DFT results

Rh₂Al₂Sn (P-3m1, No. 164)
functional: DFT-r2SCAN
density: 7.516 g/cm^3
average nearest-neighbor distance: 2.499 Å
lattice parameter a: 4.338 Å
lattice parameter c: 5.130 Å
mean bond length between the Al site and its 11 nearest neighbours: 2.841 Å

LiRuF₆ (P312, No. 149), +1.2% biaxial strain in the (0001) plane
functional: DFT-HSE06
remark: without LO-TO splitting
highest optical phonon frequency at Γ: 673 1/cm

AlB₄P₃As₂ (R3m, No. 160), at 6 GPa
functional: PET-OMAD-S (machine-learned potential)
frequency of the lowest Γ-point optical mode (negative values denote imaginary frequencies): 78.44 1/cm

Hf2CB (P4/nmm)
functional: GAM
atomic volume: 12.8 A^3/atom

Mo₂RhCo (Pmmm, No. 47), +2.4% uniaxial strain along [001]
functional: DFT-r2SCAN
remark: without LO-TO splitting
highest optical phonon frequency at Γ: 218 1/cm

ordered HgAs₁.₂₅P₀.₇₅ (P1, No. 1)
functional: DFT-PBEsol
Hill shear modulus: 24.90 GPa
VRH Young's modulus: 64.92 GPa
highest Γ-point phonon frequency of the simulation cell: 361.8 1/cm
ΔH_mix relative to HgP₂ (Pna21) and HgAs₂ (Pna21): 24.07 meV/atom
Hill-averaged Poisson ratio: 0.303
polycrystalline longitudinal elastic wave velocity v_l: 3.571 km/s

RhPtNi₂Cu₄ (Fmm2, No. 42)
functional: DFT-r2SCAN
near-Fermi-level density of states (DOS, window half-width ≈ 0.4 eV): 0.818 states/eV per atom
spin polarization ratio near the Fermi energy: -44.18 %
highest Γ-point phonon frequency of the simulation cell: 259.2 1/cm
largest single-site spin moment (m_max): 0.713 μB
ΔH_mix relative to PtNiCu₂ (Pmm2) and RhNiCu₂ (Pmm2): 0.509 meV/atom

ordered InAs₀.₈Sb₀.₂ (I-4m2, No. 119), +2.4% uniaxial strain along [001]
functional: DFT-PBEsol
energy difference ΔE with respect to the unstrained lattice: 2.403 meV/atom
axial stress under uniaxial loading (tensile positive): 1.121 GPa

Sr8Co3Ru (Pm-3m)
functional: DFT-PBEsol
theoretical bandgap energy: 0.00 eV

TaTi₄C₅ (I4/m, No. 87)
functional: DFT-PBEsol
remark: without LO-TO splitting
highest optical phonon frequency at Γ: 707 1/cm

SnHg₂ZnTe₄ (P3m1, No. 156)
functional: DFT (LDA)
formation energy from the elements: -0.11 eV per atom

GaBP₂ (P3m1, No. 156)
functional: DFT-PBEsol
θ_D from the mean sound velocity: 610.4 K